Simulation summary

We ran HSE06 with spin–orbit coupling on p-type transport in low-temperature covellite (CuS) and found that its Seebeck coefficient at 300 K and a carrier concentration of 1e+18 cm⁻³ is 5 μV K⁻¹, its Seebeck coefficient at 300 K and a carrier concentration of 1e+19 cm⁻³ is 5 μV K⁻¹, its Seebeck coefficient at 300 K and a carrier concentration of 1e+20 cm⁻³ is 5 μV K⁻¹ and its Seebeck coefficient at 300 K and a carrier concentration of 1e+21 cm⁻³ is 3 μV K⁻¹.

We ran DFT-r2SCAN on cubic InRh₅S₈ (space group #216) (remark: may be too low, without LO-TO splitting) and found that its ω_max is 411 cm^-1.

When CdIn4As4S (space group R3m) is calculated with r2SCAN with spin–orbit coupling (remark: The undoped crystal's own electrons and holes change the coefficient by 10 μV/K or more up to 10¹⁸ per cm³ at 300 K, up to 10¹⁹ at 600 K and up to 10²⁰ at 900 K, and the second set's often at heavier doping and lower temperature too. Those values, of which some even have their sign reversed, hang on the gap, and on giving electrons and holes the same relaxation time. r2SCAN usually makes a gap too narrow. HSE06 gives these bands a gap of 0.39 eV), the S_undoped(300 K) with DOS scattering is -143 μV K⁻¹, the S_undoped(600 K) with DOS scattering is -84 μV K⁻¹ and the S_undoped(900 K) with DOS scattering is -66 μV K⁻¹.

When CsCdBr3 (space group P63/mmc) is calculated with r2SCAN and r2SCAN+rVV10, the highest LO frequency of the IR-active modes is 176 cm^-1.